DFT results

compound & space group & system & method & remark & isotropic hyperfine coupling constant of ¹⁷⁷Hf [MHz] & ¹⁷⁷Hf anisotropic hyperfine parameter b (A∥ = a + 2b) [MHz] \\
\hline
polar orthorhombic hafnium oxide & Pca2$_1$, #29 & W-on-Hf substitution, charge 0, spin 1, about C1 symmetry, nucleus: Hf with 7 O at 2.04 to 2.24 Å, 3.43 Å from the atom with the most spin & DFT-HSE06 & hardly checked against measurements for such a metal; the electron may be partly the host's own; the isotropic part lacks core polarization & 10.6 & 0.28 \\